Simulation summary

Task: estimate the r²SCAN result for Sc2RhPt (space group P4/mmm).
Answer: 11 component of the elastic stiffness tensor in Voigt notation 191 GPa, 12 component of the elastic stiffness tensor in Voigt notation 127 GPa, 13 component of the elastic stiffness tensor in Voigt notation 134 GPa, 33 component of the elastic stiffness tensor in Voigt notation 185 GPa, 44 component of the elastic stiffness tensor in Voigt notation 56.4 GPa and 66 component of the elastic stiffness tensor in Voigt notation 56.0 GPa

Q: What does r²SCAN give for RbCrUO6(OH)·H2O (space group P21/c)?
A: The 46 component of the elastic stiffness tensor in Voigt notation is 1.7 GPa.

Task: estimate the r²SCAN+rVV10 result for KGeTe₃ (space group P-1).
Answer: 11 component of the elastic stiffness tensor in Voigt notation 39.1 GPa, 12 component of the elastic stiffness tensor in Voigt notation 11.2 GPa, 13 component of the elastic stiffness tensor in Voigt notation 11.3 GPa, 22 component of the elastic stiffness tensor in Voigt notation 25.8 GPa, 23 component of the elastic stiffness tensor in Voigt notation 11.3 GPa and 33 component of the elastic stiffness tensor in Voigt notation 33.0 GPa

Task: estimate the r²SCAN result for intermetallic La₂Au₃InAl₄ (space group P-4m2).
Answer: 11 component of the elastic stiffness tensor in Voigt notation 165 GPa, 12 component of the elastic stiffness tensor in Voigt notation 43.5 GPa, 13 component of the elastic stiffness tensor in Voigt notation 75.3 GPa, 33 component of the elastic stiffness tensor in Voigt notation 143 GPa, 44 component of the elastic stiffness tensor in Voigt notation 55.0 GPa and 66 component of the elastic stiffness tensor in Voigt notation 39.3 GPa